Computed values

compound & method & Sc–H internuclear separation for the new bond in the first-listed product [Å] & Sc-H Mayer BO (bond formed, product 1) & Hirshfeld charge q(Sc) in the first product [e] & d(Si–Br) of the new bond in the second product [Å] & Mayer bond order of the new Si-Br bond in the second product & q(Si) (Hirshfeld, second product) [e] \\
\hline
metathesis reaction ScBr$_3$ + SiH$_2$Cl$_2$ → ScHBr$_2$ + SiHBrCl$_2$ in the gas phase & ωB97X-D3(BJ) & 1.78 & 0.97 & 0.65 & 2.19 & 1.21 & 0.33 \\